Computed values

| Formula | System | Functional | Remark | Distance of closest approach at 1000 eV [Å] | Distance of closest approach at 3000 eV [Å] |
|---|---|---|---|---|---|
| an isolated pair of neutral Al and Ru atoms | lowest electronic state found, head-on collision, by centre-of-mass energy | scalar-relativistic Hartree-Fock | not checked against measurements | 0.515 | 0.3452 |